Calculated properties

Formula; Case; Method; Remark; Result
clean (100) surface of TiN; reaction Rh(acac)3 → Rh(acac)2* + acac* (Rh(acac)3 = tris(acetylacetonato)rhodium), 1.78 nm² of surface per supercell; RPBE//r²SCAN+rVV10; "r2SCAN+rVV10 missed its lab check on barriers; a higher saddle may lie on the way"; transition-state level, with the zero of energy at the separated reactants -0.23 eV
amorphous Al2O3 with 7.2 OH per nm²; "reaction [C8H17O3P]H* + MoO2Cl2 → [C8H17O3P]MoO2Cl* + HCl at a full inhibitor layer of octylphosphonic acid (bound by OctPO3H2 → OctPO3H2*; 4.5 per nm²), 1.11 nm² cell, gas at 10 Pa"; transition-state theory on rev-vdW-DF2//r²SCAN+rVV10; "not checked against measurements; from a constrained structure, not a true saddle; one patch of a glass that a learned potential made; the constraint may raise the top; the products lie above the transition state; the reference layer relaxed to a lower form; the slab has a lower form; with estimated vibrations"; "Arrhenius activation energy of the reaction from the adsorbed state at 400 °C 1.56 eV; log10[k(400 °C)/s⁻¹] for the adsorbed precursor state reacting 0.7; log10 of the reactive sticking probability at 400 °C -14.3"
Ge(100)-(2×1):H with one H per dimer atom; reaction Ge-H* + MoCl5 → Ge-Cl* + MoHCl4, 1.28 nm² of surface per supercell; optB88-vdW//r²SCAN+rVV10; "r2SCAN+rVV10 missed its lab check on barriers; a lower path may exist"; transition-state level, with the zero of energy at the separated reactants -0.41 eV
bare (0001) face of cobalt; reaction Ru(PhEt)(Et-chd) → Ru(Et-chd)* + PhEt* (Ru(PhEt)(Et-chd) = (1-ethyl-1,4-cyclohexadiene)(ethylbenzene)ruthenium), 1.47 nm² supercell, gas pressure 10 Pa; transition-state theory on r²SCAN+rVV10; "this method missed its lab check on sticking probabilities; from a constrained structure, not a true saddle; with estimated vibrations"; "log10 of the rate constant of the reverse reaction in s⁻¹ at 250 °C 4.0; log10 of the reactive sticking probability at 250 °C 0.0"